At the r2SCAN meta-GGA level, HfWZn₄ (F4̄3m) shows a bulk elastic modulus of 161 GPa.
At the r2SCAN meta-GGA level, the 99Ru Mössbauer spectrum of Ni5RuRh4 (C2/m) shows a δIS (Ru, rel. to Ru metal) of -0.05 mm/s, a quadrupole coupling eQV_zz at the Ru site of 0.05 mm/s, a Vzz at the Ru nucleus of 0.65 ×10²¹ V/m² and an asymmetry parameter of the electric field gradient at Ru of 0.16.
At the r2SCAN meta-GGA level, Cu6TiGeS8 (F-43m) shows a Re εr at 633 nm wavelength of 6.1 and a dielectric loss factor ε″ at 633 nm wavelength of 6.4.
According to r²SCAN+rVV10, C15H21BrO (P21) has a theoretical band gap Eg of 4.18 eV.
At the r2SCAN meta-GGA level, ordered Hf₀.₅Zr₁.₅Au (P4mm) shows an interband ε2 averaged over 800–2500 nm of 37.
According to r2SCAN meta-GGA, HgScPuO₆ (P3̄1c) has an atomic volume of 13.8 Å3/atom.
According to r²SCAN + spin-orbit coupling, SrAgGaF₆ (P3̄1c) has a spin-splitting energy ΔE (VB) of 0.00 meV, a valence-band spin-splitting strength αv of 0.00 eV Å, a spin-orbit-induced spin splitting in the conduction band of 0.00 meV and a spin-splitting coefficient αCB of 0.00 eV Å.
According to r2SCAN meta-GGA, AuSc₆Se₅ (C2/m) (remark: metallic, and in good metals electrons carry most of the heat) has a bulk-to-shear modulus ratio of 1.61, a P-wave velocity VP of 5.01 km s⁻¹, a S-wave velocity VS of 2.92 km s⁻¹, an average sound velocity of 3.23 km s⁻¹, a ΘD of 350 K and a minimum lattice thermal conductivity of 0.80 W/(m·K).
At the r2SCAN meta-GGA level, TaFeRhGa (F4̄3m) shows an average QTAIM atomic volume of Ta of 13.4 Å3, an average QTAIM atomic volume of Fe of 12.6 Å3, an average QTAIM atomic volume of Rh of 17.6 Å3 and an average QTAIM atomic volume of Ga of 12.7 Å3.
According to r2SCAN meta-GGA, ZrPd6Pt2 (C2/m) has a Vzz at the Zr nucleus of 3.37 ×10²¹ V/m², an asymmetry parameter of the electric field gradient at Zr of 0.07, an absolute value of eQV_zz/h at the zirconium nucleus of 14.3 MHz and a frequency of the uppermost Zr NQR line of 4.30 MHz.
According to r2SCAN meta-GGA, LaCoGa₄ (Pmma) has a density of states at the Fermi level of 0.24 per eV per atom.
According to r2SCAN meta-GGA, Cs3AmSb2O6 (P-3m1) has a valence band edge splitting ΔEv between spin channels of 1.58 eV and an opposite-spin conduction band edge above the CBM of 1.28 eV.